CsNa₂TaSe₂S₂ [Fmm2] by B1WC (remark: doubtful: it includes the strain energy of another functional's geometry) => energy of mixing from CsNa2TaS4 and CsNa2TaSe4 in the I-42m structure -4.273 meV/atom